First-principles data

GGA-PBEsol run on Mo5Si3 in I4/mcm, jump of one host Si atom into a neighboring Si vacancy, 3.79 Å jump with fractional vector -0.17, -0.33, 0.25, from the 8h Si site to the 4a Si site (remark: not checked against measurements) finished: energy barrier = 5.71 eV, energy barrier of the reverse jump = 5.05 eV
binary-encounter-Bethe (BEB) theory on Hartree-Fock orbitals with an ωB97M-V threshold run on gaseous AlH2(PH3), name: dihydrido(phosphine)aluminium (remark: not checked against measurements) finished: electron-impact ionization rate coefficient (Maxwellian electrons, kT = 2 eV) = 1.4e-15 m³/s, electron-impact ionization rate coefficient (Maxwellian electrons, kT = 3 eV) = 6.1e-15 m³/s, electron-impact ionization rate coefficient (Maxwellian electrons, kT = 5 eV) = 2.5e-14 m³/s, electron-impact ionization rate coefficient (Maxwellian electrons, kT = 10 eV) = 9.2e-14 m³/s
ωB97X-D3(BJ) run on gaseous SiF(SH), name: fluoro(sulfanyl)silicon finished: harmonic wavenumber (mode 1 of 6 in ascending order) = 248 cm-1, harmonic wavenumber (mode 2 of 6 in ascending order) = 381 cm-1, harmonic wavenumber (mode 3 of 6 in ascending order) = 523 cm-1, harmonic wavenumber (mode 4 of 6 in ascending order) = 744 cm-1, harmonic wavenumber (mode 5 of 6 in ascending order) = 850 cm-1, harmonic wavenumber (mode 6 of 6 in ascending order) = 2746 cm-1
transition-state theory on RPBE//r2SCAN+rVV10 run on hydroxylated (110) face of rutile SnO2 with 4.7 terminal OH and 4.7 bridging OH per nm², reaction OH* + MeSO3H → O3SMe* + H2O (surface group's replacement), cell cross-section 1.29 nm² parallel to the surface (remark: not checked against measurements; sensitive to the slab's thickness) finished: log10 of the rate of crossing the barrier in s⁻¹ (from the gas at 1 Torr, per free site, 100 °C) = -9.0, log10 of the rate of crossing the barrier in s⁻¹ (from the gas at 1 Torr, per free site, 200 °C) = -7.1, log10 of the rate of crossing the barrier in s⁻¹ (from the gas at 1 Torr, per free site, 300 °C) = -5.9, log10 of the rate of crossing the barrier in s⁻¹ (from the gas at 1 Torr, per free site, 400 °C) = -5.1, log10 of the rate constant of crossing the barrier in s⁻¹ (from an intermediate, 100 °C) = 2.0, log10 of the rate constant of crossing the barrier in s⁻¹ (from an intermediate, 200 °C) = 4.2
HSE run on single H2O inserted as an intact molecule or an OH pair into a low-density (5.53 g/cm³) a-InGaZnO4 model, at a site beside a void where it rests at charge 0 as two hydroxyls, with O bonded to Ga at 1.97 Å, Zn at 2.01 Å, and O bonded to Ga at 1.90 Å, Ga at 1.91 Å (remark: a learned potential made the glass; not checked against measurements, and a related check on crystals missed; one site in one model; includes a lasting rearrangement of the glass) finished: energy as two hydroxyls less that as the whole molecule = -0.29 eV
ωB97X-D3(BJ) run on gaseous TiCl4(PMe3), name: tetrachloro(trimethylphosphine)titanium finished: Hirshfeld charge on the Ti atom = 0.33 e, least positive Hirshfeld charge on one Cl atom = -0.19 e, most positive Hirshfeld charge on one Cl atom = -0.15 e, Hirshfeld charge on the trimethylphosphine ligand = 0.30 e
r2SCAN+rVV10 run on SiH3Cl on am-HfO2 with a surface OH concentration of 6.7×10¹⁴ cm⁻², not dissociated, surface concentration 0.84E14 cm-2 (remark: not checked against measurements; one small patch, and a learned potential made the glass; at best metastable, as a reacted form is lower in r2SCAN+rVV10) finished: adsorption energy (negative if bound) = -0.66 eV
HSE06//r2SCAN+rVV10 run on initially unpassivated, dimerized silicon (100) in the buckled p(2×2) structure, after taking up 1.7 HCl per nm² by adsorption, simulation cell with a 1.18 nm² cross-section parallel to the surface (remark: r2SCAN+rVV10 missed its lab check on level shifts) finished: shift of the vacuum level from the unmodified surface (against the potential deep in the slab) = 0.19 eV